Q: What does r2SCAN meta-GGA give for Cs interstitial in hydrogenated amorphous silicon carbonitride (a-SiCN:H, 39 at.% H) (charge state +1, averaged over the lowest-energy site in each cell) (remark: this method missed its lab check; the glass is a bond-switching model)?
A: The first-neighbour distance of the Cs atom is 2.78 Å.